Q: What does r2SCAN meta-GGA give for a RhIrSb(100) slab (Pnma)?
A: The work function φ is 4.55 eV.